DFT results

Task: estimate the r²SCAN on HSE06 geometries result for the H interstitial neighboring a P vacancy in gallium(III) phosphide (charge -1, spin 1/2, about Cs symmetry, nucleus: P with 4 Ga at 2.35 to 2.42 Å, 5.78 Å from the atom with the most spin, mean of 2 alike) (remark: the isotropic part lacks core polarization).
Answer: isotropic ³¹P hyperfine coupling constant 82.3 MHz and axial hyperfine parameter b of phosphorus-31 (with A∥ = a + 2b) 9.96 MHz